Simulation summary

amorphous In-Ga-Zn oxide (In:Ga:Zn = 1:2:1), O atom (bonded to 3 Zn; 3.00 Å from the defect) at an O vacancy holding one H (charge +1; as H on metal; the missing O was bonded to 1 In, 2 Ga and 1 Zn; nearest metals Zn at 1.9 Å, In at 2.0 Å, Ga at 2.4 Å, Ga at 2.9 Å and Ga at 3.2 Å) by HSE06 on r²SCAN geometries (remark: such values missed their lab check; a learned potential made the glass; includes a lasting rearrangement of the glass) -> ¹⁷O C_Q 3.43 MHz
amorphous ternary oxide containing gallium and zinc in a mole ratio of 1 to 2, O atom (bonded to 4 Zn at 1.95 to 1.99 Å), quenched, defect-free, sample ID 2 by LAK on r²SCAN geometries (remark: such values missed their lab check; a learned potential made the glass) -> ¹⁷O C_Q 1.67 MHz